The reaction Si3H8 → SiH(SiH3)2* + H* (opening one of the surface's Si-O bonds) on dried a-SiO$_{2}$ substrate with strained Si exposed at the surface and free OH at 1.4 groups/nm² (1.45 nm² cell) was studied in r2SCAN+rVV10 (remark: this method missed its lab check on barriers; one patch of a glass that a learned potential made; the slab has a lower form), where its activation barrier from the adsorbed state equals 0.46 eV and its ΔE$_{TS}$ (vs. separated reactants) equals -0.12 eV.
The reaction Si-H* + MgCp2 → Si-Mg(C5H5)* + CpH (ligand exchange on a hydrogen-ended surface) on Si(100)-(2×1)-H with singly H-terminated dimer atoms (1.18 nm² cell) was studied in r2SCAN+rVV10 (remark: not checked against measurements), where its activation energy from the adsorbed state equals 1.35 eV, its relative energy of the transition state (zero = separated reactants) equals 0.87 eV, its reverse barrier from the adsorbed products equals 0.56 eV and its overall energy barrier including desorption (largest rise from any state to a later one) equals 1.35 eV.